{"formula": "BeCd2HgSe4", "sg": "Pmm2", "xc": "r²SCAN", "effective mass of electrons [m_e]": 0.11}